crystal, symmetry, method, conduction-band effective mass [mₑ]
GeBiTe₃, #148, r²SCAN+D3(BJ), 0.12
indium gallium bismuth sulfide (InGaBi₂S₂), #8, HSE06+D3(BJ), 0.15